Task: estimate the r2SCAN+rVV10 result for Sc3B4 (space group R-3m).
Answer: crystal density 3.49 g/cm3, decomposition energy (negative if stable) 15 meV/atom, energy of cohesion 6.18 eV/atom and DOS(EF) 0.47 per eV per atom

Task: estimate the DFT-r2SCAN result for RuSeS (space group P2_13).
Answer: crystal density 7.21 g/cm3, decomposition energy (negative if stable) 18 meV/atom and energy of cohesion 4.52 eV/atom

Q: What does DFT-r2SCAN give for LaMg12 (space group I4/mmm)?
A: The crystal density is 2.27 g/cm3, the decomposition energy (negative if stable) is -2 meV/atom, the energy of cohesion is 1.95 eV/atom and the DOS(EF) is 0.37 per eV per atom.

Task: estimate the DFT-r2SCAN result for spinel ZnGa2O4 (space group Fd-3m).
Answer: crystal density 6.15 g/cm3, decomposition energy (negative if stable) -56 meV/atom and energy of cohesion 4.62 eV/atom
Measurements on ZnGa2O4 (Fd-3m) find a density of 6.17 g/cm³ (spinel, single crystal).

Q: What does optB86b-vdW give for Mn3N (space group P6322)?
A: The crystal density is 7.48 g/cm3, the decomposition energy (negative if stable) is 57 meV/atom and the DOS(EF) is 1.03 per eV per atom.

Task: estimate the DFT-r2SCAN result for SrPt6B4 (space group P-3m1).
Answer: crystal density 12.49 g/cm3, decomposition energy (negative if stable) 35 meV/atom, energy of cohesion 6.00 eV/atom and DOS(EF) 0.27 per eV per atom

Task: estimate the r2SCAN+rVV10 result for AgIn2SbTe2 (space group Cm).
Answer: crystal density 5.82 g/cm3, decomposition energy (negative if stable) 27 meV/atom and energy of cohesion 2.98 eV/atom

Q: What does DFT-r2SCAN give for Na5P3O10 (space group C2/c)?
A: The crystal density is 2.64 g/cm3, the decomposition energy (negative if stable) is -3 meV/atom and the energy of cohesion is 4.86 eV/atom.
Experimentally, Na5P3O10 (phase not stated) has a density of 2.55 g/cm³.

Task: estimate the HSEsol result for Cu8Be15Ga8SnTe32 (space group P-4).
Answer: crystal density 5.66 g/cm3 and decomposition energy (negative if stable) 44 meV/atom

Task: estimate the DFT-r2SCAN result for Y2Zn3Si (space group Pmc21).
Answer: crystal density 5.71 g/cm3, decomposition energy (negative if stable) 14 meV/atom, energy of cohesion 3.46 eV/atom and DOS(EF) 0.27 per eV per atom

Task: estimate the DFT-r2SCAN result for Ba5Ga6O14 (space group Cmc2_1).
Answer: crystal density 5.45 g/cm3, decomposition energy (negative if stable) 42 meV/atom and energy of cohesion 5.18 eV/atom

Task: estimate the DFT-r2SCAN result for Y4Fe3Al16 (space group P4/mmm).
Answer: crystal density 3.88 g/cm3, decomposition energy (negative if stable) 46 meV/atom, energy of cohesion 4.21 eV/atom and DOS(EF) 0.32 per eV per atom

Q: What does DFT-r2SCAN give for Pd4SnAs (space group Pnma)?
A: The crystal density is 10.55 g/cm3, the decomposition energy (negative if stable) is 19 meV/atom, the energy of cohesion is 4.21 eV/atom and the DOS(EF) is 0.29 per eV per atom.

Q: What does DFT-r2SCAN give for UCoGa5 (space group P4/mmm)?
A: The crystal density is 8.93 g/cm3, the decomposition energy (negative if stable) is -27 meV/atom, the energy of cohesion is 3.86 eV/atom and the DOS(EF) is 0.46 per eV per atom.
In the lab, it shows a density of 8.88 g/cm³ (HoGa5Co type, single crystal, X-ray density, X-ray diffraction).

Q: What does r2SCAN+rVV10 give for Cu2MgSiSe3S (space group Pmn21)?
A: The crystal density is 4.47 g/cm3, the decomposition energy (negative if stable) is 24 meV/atom and the energy of cohesion is 3.94 eV/atom.

Task: estimate the DFT-r2SCAN result for HgPt2S3 (space group P-3m1).
Answer: crystal density 9.80 g/cm3, decomposition energy (negative if stable) -1 meV/atom, energy of cohesion 3.89 eV/atom and DOS(EF) 0.10 per eV per atom